Simulation summary

| Compound | Space group | Case | Functional | Theoretical band gap [eV] |
|---|---|---|---|---|
| ordered Sc0.25Ga0.5Al0.25N | P-42m | -2.4% biaxial strain in (100), no Poisson relaxation | HSE06 | 4.12 |
| CoNi3S4 | P-43m | - | BEEF-vdW | 0.00 |